{"compound": "bare Rh(111) surface", "system": "surface Rh atom (bonded to 9 Rh, and to N of the adsorbate; 0.2 Å above the adsorbate-free surface's top heavy atom) beside intact adsorbed N2, coverage 1.01 per nm²", "method": "r²SCAN+rVV10", "shortest Rh–Rh bond length [angstrom]": 2.71, "longest Rh-Rh bond distance [angstrom]": 2.77, "interatomic distance of the Rh-N bond (substrate to adsorbate) [angstrom]": 1.92}